BaYbSi4N7 (space group P63mc) | DFT-HSE06 | calculated minimum direct energy gap: 3.58 eV